PbB2S4 (I422) | HSE06 (remark: doubtful) | directionally averaged hole effective mass (harmonic mean) 0.543 m₀
InAl3BP5 (R3m) | PET-MAD-S 1.6 (machine-learned potential) | bulk modulus B 85 GPa